DFT results

HSE06@PBE run on ZrSiO4, film, in (001) orientation,, thickness of about 8 Å, with substitution of the outermost O by S finished: computed min. direct gap = 2.888 eV
HSE06@PBE run on ZrO2 (space group Pca21), (100) surface, 7.9 Å film finished: electron affinity = 3.01 eV [lab value: ZrO2 (phase not stated): electron affinity = 2.5 eV]
r2SCAN run on (010) In5GaAs6 surface (space group Cm, No. 8), 6.5 Å thick finished: electron affinity = 4.28 eV
MACE-MPA-0 (machine-learned potential) run on Li2AlGaO4 (space group C222_1, No. 20) finished: mean atomic volume = 11.3 A^3/atom